First-principles data

According to PBEsol+DMFT, a (11-20) slab of CoSb2O6 (P-31m) (10.4 Å slab) (remark: not the ground state) has a largest screened d-shell local moment in the paramagnetic phase of 2.897 μ_B and a max. instantaneous d moment of 2.917 μ_B.